[LDA on r2SCAN+rVV10 geometries] N in place of O at the 180° domain wall on (010) in polar orthorhombic (Pca21) Hf0.5Zr0.5O2, with the tetragonal pattern kept and the polar layers in register, cations ordered in planes that alternate along c, charge -1, defect at (0.25, 0.25, 0.25) of the non-polar parent's cell, 4-fold O site, one defect per 53 Å² of wall, wall moving with oxygen staying in its cation tetrahedron (remark: not checked against measurements): barrier to domain-wall motion in the defect-free reference, same wall area = 0.080 eV
[HSE06 on r2SCAN+rVV10 geometries] Al on the Zr sublattice at the 180° domain boundary on (010) in polar orthorhombic ZrO₂ (Pca2_1, No. 29), Pbca-like wall, tetragonal mode reversed, polar layers in registry, charge state -1, defect at (0, 0, 0) in the nonpolar parent cell, one defect per 54 Å² of wall, wall motion with O passing through the cation plane (remark: not checked against measurements): barrier to domain-wall motion in the defect-free reference, same wall area = 0.768 eV